DFT results

At the HSE level, TiHfCSb (space group P6_3mc, hexagonal) shows an E_f of -0.81 eV atom⁻¹. At the vdW-DF-cx level, Sn2ZrSe6 (space group R-3, rhombohedral) (remark: doubtful: it includes the strain energy of another functional's geometry) shows an E_f of -0.66 eV atom⁻¹. At the r²SCAN+rVV10 level, NiLaSi2 (space group R-3m, rhombohedral) shows an E_f of -0.81 eV atom⁻¹. According to r²SCAN+D3(BJ)+SOC, AlHgZnKS4 (space group C2, monoclinic) has an E_f of -1.03 eV atom⁻¹. At the HSE level, AuCu2SbSe4 (space group I-42m, tetragonal) shows an E_f of -0.19 eV atom⁻¹. According to PET-MAD-S 1.6 (machine-learned potential), Sc2Sb (space group P4/nmm) has an E_f of -0.89 eV atom⁻¹. At the rVV10 level, Sb3AlSe2S2Te2 (space group Cm, monoclinic) shows an E_f of -0.37 eV atom⁻¹. According to DFT-LDA, C5Si3 (space group Amm2, orthorhombic) has an E_f of 0.76 eV atom⁻¹.